collision-limit rate theory on PW6B95-D3(BJ)//ωB97X-D3(BJ) gives the gas-phase protolysis Nb(NH2)3Cl2 + NH3 → Nb(NH2)4Cl + HCl (remark: the same calculation in ωB97M-V missed its lab check on rates; no saddle was found, and the real rate may be far lower; a second search found a slower path, over a saddle) a log10 of an upper bound on the rate constant in cm³ molecule⁻¹ s⁻¹ (100 °C, high-pressure limit) of -19.6, a log10 of an upper bound on the rate constant in cm³ molecule⁻¹ s⁻¹ (200 °C, high-pressure limit) of -17.5, a log10 of an upper bound on the rate constant in cm³ molecule⁻¹ s⁻¹ (300 °C, high-pressure limit) of -16.1 and a log10 of an upper bound on the rate constant in cm³ molecule⁻¹ s⁻¹ (400 °C, high-pressure limit) of -15.1.